| Crystal | Symmetry | System | Functional | Result |
|---|---|---|---|---|
| trigonal BaSb2O6 | P-31m, trigonal | temperature: 300, mass of: Sb, mass: 180.9 | Boltzmann equation in r2SCAN, with Sb's mass set to 180.9 | average lattice thermal conductivity at room temperature (BTE, r2SCAN) with the atomic mass of one element changed 7.64 W m⁻¹ K⁻¹; lattice thermal conductivity along the most conductive direction at room temperature (BTE, r2SCAN, atomic mass of one element changed) 9.46 W m⁻¹ K⁻¹; smallest principal component of the lattice thermal conductivity tensor at room temperature from the Boltzmann transport equation with r²SCAN and a modified mass for one element 4.00 W m⁻¹ K⁻¹; lattice thermal conductivity anisotropy κ_max/κ_min at room temperature with one element's mass changed (BTE, r2SCAN) 2.36; isotopically pure average lattice thermal conductivity at room temperature (r2SCAN, BTE, one element's mass changed) 7.70 W m⁻¹ K⁻¹; mean phonon Γ/ω at room temperature (r2SCAN BTE, atomic mass of one species altered) 0.88 % |
| cubic Cu3TiSe4 | P-43m, cubic | - | r2SCAN | intrinsic resistivity at 300 K 148 μΩ-cm |